Calculated properties

Al$_{2}$CuIr (No. 67) was studied in PET-OMAD-S (machine-learned potential), where its volume per atom equals 13.2 Å³/atom. Within PBEsol, Ta2Ti3Ir (R-3m) is found to have a density of states N(E) averaged over approximately E$_{F}$ ± 0.2 eV of 0.875 states/eV per atom, a G$_{H}$ of 81.17 GPa, a Hill-averaged Young's modulus of 213.5 GPa, an elastic stiffness c11 of 273.0 GPa, an elastic stiffness c12 of 111.3 GPa and an elastic stiffness c13 of 166.0 GPa. Within LDA, HPbSeCl (No. 12) (remark: doubtful: it includes the strain energy of another functional's geometry) is found to have an E$_{form}$ of -0.59 eV/atom. zinc-blende boron nitride ([110], [001] shear strain component = +4.5%) was studied in SCAN+rVV10, where its strain energy E$_{s}$ equals 17.37 meV per atom and its shear stress σ$_{s}$ equals 21.14 GPa. Within PET-MAD-S 1.6 (machine-learned potential), BeMg$_{3}$H$_{4}$F$_{4}$ (No. 5) (remark: doubtful: the cell and its end members may not have kept one structure) is found to have a ΔE$_{mix}$ vs. I212121 BeHF and I212121 MgHF of -2.713 meV per atom. Within PBEsol, VTiC (No. 129) is found to have an E$_{form}$ of -0.60 eV/atom. Within PBEsol, InNi$_{3}$Zn$_{2}$ (No. 166) is found to have a lowest optical-branch frequency at the BZ center (negative for an imaginary mode) of -53.38 cm^-1. Within WC, SnPt$_{3}$Sr$_{2}$ (No. 166) (with the lattice vectors of Sr$_{2}$Rh$_{3}$Sn) is found to have a density of states N(E) averaged over approximately E$_{F}$ ± 0.2 eV of 0.483 states/eV per atom. Within LAK, BiMgBaH (No. 156) is found to have a harmonic average of the effective mass of holes over crystal directions of 0.270 mₑ. Ge$_{2}$SnS$_{2}$Se (No. 8) was studied in HSE06 (remark: doubtful: it relaxed to a cell whose proportions differ from the given one's by over 8%), where its volume per atom equals 23.3 Å³/atom. Zn2C (P-3m1) was studied in HSE06 (remark: without LO-TO splitting), where its highest Γ-point phonon frequency equals 451 cm^-1. Within r2SCAN, Sn$_{2}$AlZn$_{3}$Y$_{3}$La$_{3}$ (No. 44) (with the lattice vectors of La$_{3}$Y$_{3}$Zn$_{3}$AlGa$_{2}$) is found to have a computed VBM–CBM gap of 0.00 eV. AlScIn2N4 (Cm) was studied in r2SCAN, where its density equals 6.560 g/cc, its mean distance to the closest neighbouring atom equals 2.169 Å, its lattice parameter a equals 10.50 Å, its cell length b equals 3.177 Å, its cell parameter along the c axis equals 5.510 Å and its ∠(a, c) of the conventional cell equals 99.98 deg. Within rVV10, Sb$_{2}$Se$_{2}$Te (No. 166) ([11-20], [0001] shear strain component = +1.5%) (remark: doubtful: the gap is so narrow that the bands may be crossed or inverted) is found to have a computed VBM–CBM gap of 0.13 eV. Within r2SCAN, NaKS (No. 129) is found to have a lattice parameter a of 4.571 Å, a cell parameter along the c axis of 7.400 Å, a density of 2.022 g/cc, a mean distance to the closest neighbouring atom of 2.920 Å and an average nearest-neighbor distance around K (CN = 9) of 3.404 Å. Mo4Se5STe2 (P1) was studied in r2SCAN+D3(BJ) (remark: without LO-TO splitting), where its highest Γ-point phonon frequency equals 383 cm^-1. Within HSE06, ScCsFr$_{2}$F$_{6}$ (No. 87) (remark: doubtful: it includes the strain energy of another functional's geometry) is found to have a ΔE$_{mix}$ vs. I4/m Fr$_{3}$ScF$_{6}$ and I4/m Cs$_{3}$ScF$_{6}$ of -6.190 meV per atom. Within PBEsol, HgZn3S2Te2 (R3m) is found to have a lowest optical-branch frequency at the BZ center (negative for an imaginary mode) of 18.88 cm^-1. Pd$_{3}$Nb$_{2}$ (No. 71) was studied in PBEsol, where its density of states N(E) averaged over approximately E$_{F}$ ± 0.2 eV equals 0.705 states/eV per atom. Cu2HfAs2 (P-3m1) was studied in LDA, where its density of states N(E) averaged over approximately E$_{F}$ ± 0.2 eV equals 0.152 states/eV per atom. RhAgS$_{2}$ (No. 166) was studied in HISS, where its computed lowest direct bandgap equals 2.857 eV, its G$_{H}$ equals 28.78 GPa, its Hill-averaged Young's modulus equals 78.95 GPa, its elastic stiffness c11 equals 151.6 GPa, its elastic stiffness c12 equals 55.73 GPa and its elastic stiffness c13 equals 68.85 GPa. Within r2SCAN+D3(BJ)-ATM, In2Al2N3P (Cm) (+1.5% uniaxial strain along [001]) is found to have a strain energy E$_{s}$ of 1.786 meV per atom and an axial stress under uniaxial loading (tensile positive) of 2.498 GPa. Within HSE06, PtCu$_{2}$Fe (No. 123) is found to have a volume per atom of 13.3 Å³/atom. Sn$_{2}$Zn (No. 225) was studied in mBEEF, where its E$_{form}$ equals 0.07 eV/atom. Within HSE06, HfSn$_{2}$SiO$_{8}$ (No. 12) is found to have a computed VBM–CBM gap of 4.28 eV. Within DD-r2SCANH+SOC, MgRb$_{2}$CsBr$_{5}$ (No. 71) ((100) plane strained biaxially by +0.75%) is found to have a computed lowest direct bandgap of 6.795 eV. Within PBEsol+D3, Cs3RbAu4 (Pm-3m) is found to have a harmonic average of the effective mass of holes over crystal directions of 0.268 mₑ. FeZrCa$_{2}$O$_{6}$ (No. 225) was studied in LDA+U, where its magnetic moment per atom equals 0.40 μ_B/atom. Cd$_{3}$S$_{2}$Te (No. 119) was studied in SevenNet-l3i5+D3(BJ) (machine-learned potential), where its volume per atom equals 28.1 Å³/atom. Within r2SCAN, VTa$_{2}$ (No. 139) is found to have a density of states N(E) averaged over approximately E$_{F}$ ± 0.2 eV of 1.476 states/eV per atom, an average v$_{F}$ of 4.070 10⁵ m/s, a G$_{H}$ of 53.86 GPa, a Hill-averaged Young's modulus of 148.2 GPa, an elastic stiffness c11 of 282.7 GPa and an elastic stiffness c12 of 150.6 GPa. Within r2SCAN, Cu$_{3}$Rh$_{2}$ (No. 166) is found to have a ρ × λ (directional average) of 9.296 10⁻¹⁶ Ω m², a basal-plane ρλ of 10.24 10⁻¹⁶ Ω m² and a ρ × λ parallel to the c axis of 7.842 10⁻¹⁶ Ω m². Within PBEsol, SnZnTeO$_{6}$ (No. 149) (with the lattice vectors of CdSnTeO$_{6}$) is found to have a computed lowest direct bandgap of 1.198 eV.